First-principles data

Sn₂SiGeO₈ (space group P1); revPBE (remark: doubtful); hole mass (harmonic mean over directions) 5.334 m_e
YInSi2O7 (space group C2); PBE; hole mass (harmonic mean over directions) 2.598 m_e; energy of mixing from In2Si2O7 and Y2Si2O7 in the C2/m structure 5.279 meV/atom
BaSrHf₂O₆ (space group Fm3̄m); r2SCAN (remark: doubtful); hole mass (harmonic mean over directions) 1.257 m_e
ordered In₀.₈Ga₀.₂P (space group Imm2); PBEsol; hole mass (harmonic mean over directions) 0.135 m_e
AlIn₂GaO₆ (space group R3); PBE (remark: doubtful); hole mass (harmonic mean over directions) 2.014 m_e
ZnCd7Te8 (space group P3m1); PBEsol; hole mass (harmonic mean over directions) 0.170 m_e; energy of mixing from CdTe and ZnTe in the P63mc structure 4.012 meV/atom
BiSbSeS₂, sheet; PBE+D3(BJ); hole mass (harmonic mean over directions) 1.685 m_e
LuAlGa2O6 (space group Cm); PBEsol (remark: doubtful); hole mass (harmonic mean over directions) 0.878 m_e